First-principles data

crystal	system	functional	remark	result
bare Mo(110)	C atom (in C2H5; bonded to 2 H and C, and to 3 Mo of the surface) of reacted EtI (split into C2H5 (on Mo) and I (on Mo)), coverage 0.89 per nm²	r²SCAN ΔSCF on r²SCAN+rVV10 geometries	not checked against measurements; other products may be lower	core-level C 1s binding-energy shift (relative to C bonded to 2 H, C and I in gaseous EtI, after adding the adsorbate-free surface's work function) -2.34 eV; initial-state part of the C 1s shift (relative to C bonded to 2 H, C and I in gaseous EtI, after adding the adsorbate-free surface's work function) 0.67 eV; final-state (screening) part of the C 1s shift (relative to C bonded to 2 H, C and I in gaseous EtI, after adding the adsorbate-free surface's work function) -3.01 eV
amorphous Al2O3 with 7.2 F per nm²	C atom (bonded to 3 H and N; one of 2 alike) of intact adsorbed SiMe3(NMe2), coverage 0.90 per nm²	r²SCAN ΔSCF on r²SCAN+rVV10 geometries	not checked against measurements; one small patch, and a learned potential made the glass; the surface is metastable, as it has a lower form; a bond of the surface opens	core-level C 1s binding-energy shift (relative to C bonded to 3 H and N in gaseous SiMe3(NMe2)) 0.92 eV; initial-state part of the C 1s shift (relative to C bonded to 3 H and N in gaseous SiMe3(NMe2)) 1.79 eV; final-state (screening) part of the C 1s shift (relative to C bonded to 3 H and N in gaseous SiMe3(NMe2)) -0.87 eV
α-cristobalite SiO2(101) surface with 4.9 single silanol groups per nm²	C atom (in C9H23Al2O2; bonded to 3 H and Al; one of 3 alike) of the adsorbed product of the step O-SiMe3* + [AlMe2(OiPr)]2 → O-Al2Me3(OiPr)2* + SiMe4 (earlier: SiMe3(NMe2) binds at O-H and loses NMe2 as HNMe2), adsorbate coverage of 0.61 per nm²	r²SCAN ΔSCF on r²SCAN+rVV10 geometries	not checked against measurements; the product may have lower forms	core-level C 1s binding-energy shift (relative to C bonded to 3 H and Al in gaseous [AlMe2(OiPr)]2) 0.02 eV; initial-state part of the C 1s shift (relative to C bonded to 3 H and Al in gaseous [AlMe2(OiPr)]2) 0.74 eV; final-state (screening) part of the C 1s shift (relative to C bonded to 3 H and Al in gaseous [AlMe2(OiPr)]2) -0.72 eV
monoclinic hafnium oxide	C atom occupying an O lattice site next to a C atom occupying an O lattice site, charge -2, on the O site with 4 Hf at 2.14 to 2.25 Å and the O site with 3 Hf at 2.04 to 2.14 Å, atom: C with 1 C at 1.55 Å and 4 Hf at 2.11 to 2.25 Å, part of the defect	HSE06 ΔSCF on r²SCAN geometries	such values missed their lab check	core-level C 1s binding-energy shift (relative to interstitial C at charge +4) -10.91 eV
H-terminated Si(100)-(2×1) (one H per dimer atom)	C atom (in CH3O; bonded to 3 H and O) of reacted HCHO (turned into CH3O (with H from the slab, on Si)), adsorbate coverage of 0.85 per nm²	HSE06 ΔSCF on r²SCAN+rVV10 geometries	not checked against measurements; other products may be lower	core-level C 1s binding-energy shift (relative to C bonded to 2 H and O in gaseous HCHO) -3.77 eV
pristine Ru(0001)	C atom (bonded to 3 H and C; one of 3 alike) of intact adsorbed NEt3, adsorbate coverage of 0.99 per nm²	RPBE ΔSCF on r²SCAN+rVV10 geometries	not checked against measurements; the hole is probably overscreened in this small cell; a charge-transfer final state, so the main line may lie higher	core-level C 1s binding-energy shift (relative to C bonded to 3 H and C in gaseous NEt3, after adding the adsorbate-free surface's work function) 0.12 eV
β-Si3N4(0001) surface with 6.0 NH2 and 6.0 NH groups per nm²	C atom (in C4H11NSi; bonded to 2 H, N and C) of the adsorbed product of the step N-SiH2(NEt2)* + H → N-SiH2(NEtCHMe)* + H2 (earlier: SiH2(NEt2)2 binds at N-H and loses NEt2 as HNEt2), adsorbate coverage of 0.67 per nm²	HSE06 ΔSCF on r²SCAN+rVV10 geometries	not checked against measurements; the product may have lower forms	core-level C 1s binding-energy shift (relative to C bonded to 2 H, N and C in gaseous SiH2(NEt2)2) -1.13 eV
pristine Co(0001)	C atom (bonded to O and Mo, and to 3 Co of the surface; one of 2 alike) of intact adsorbed Mo(CO)6, adsorbate coverage of 1.19 per nm²	RPBE ΔSCF on r²SCAN+rVV10 geometries	not checked against measurements; at best metastable, as a reacted form is lower	core-level C 1s binding-energy shift (relative to C bonded to O and Mo in gaseous hexacarbonylmolybdenum, after adding the adsorbate-free surface's work function) -3.10 eV
bare Rh(111)	C atom (bonded to 2 H, C and S) of intact adsorbed BuSH, coverage 1.01 per nm²	r²SCAN ΔSCF on r²SCAN+rVV10 geometries	not checked against measurements; at best metastable, as a reacted form is lower	core-level C 1s binding-energy shift (relative to C bonded to 2 H, C and S in gaseous BuSH, after adding the adsorbate-free surface's work function) -1.13 eV; initial-state part of the C 1s shift (relative to C bonded to 2 H, C and S in gaseous BuSH, after adding the adsorbate-free surface's work function) 1.60 eV; final-state (screening) part of the C 1s shift (relative to C bonded to 2 H, C and S in gaseous BuSH, after adding the adsorbate-free surface's work function) -2.73 eV
bare monoclinic-phase ZrO2 (-111) substrate	C atom (in C3H9Si; bonded to 3 H and Si; one of 3 alike) of reacted SiMe3Cl (split into C3H9Si (on O) and Cl (on Zr)), adsorbate coverage of 0.75 per nm²	PBEsol ΔSCF on r²SCAN+rVV10 geometries	not checked against measurements; other products may be lower	core-level C 1s binding-energy shift (relative to C bonded to 3 H and Si in gaseous SiMe3Cl) -0.81 eV
bare NiAl(110)	C atom (in a molecule with no bond to the surface; bonded to 2 H and 2 C; one of 2 alike) of intact adsorbed Ru(EtCp)2, coverage 1.08 per nm²	r²SCAN ΔSCF on r²SCAN+rVV10 geometries	not checked against measurements; the hole is probably overscreened in this small cell	core-level C 1s binding-energy shift (relative to C bonded to 2 H and 2 C in gaseous Ru(EtCp)2, after adding the adsorbate-free surface's work function) -0.37 eV; final-state (screening) part of the C 1s shift (relative to C bonded to 2 H and 2 C in gaseous Ru(EtCp)2, after adding the adsorbate-free surface's work function) -0.89 eV
pristine W(110)	C atom (in CO; bonded to O, and to 4 W of the surface) of reacted tricarbonyl(1,3-cyclohexadiene)ruthenium (split into C8H8O2Ru (on W) and CO (on W)), adsorbate coverage of 0.88 per nm²	PBEsol ΔSCF on r²SCAN+rVV10 geometries	not checked against measurements; other products may be lower	core-level C 1s binding-energy shift (relative to C bonded to O and Ru in gaseous Ru(chd)(CO)3, after adding the adsorbate-free surface's work function) -3.14 eV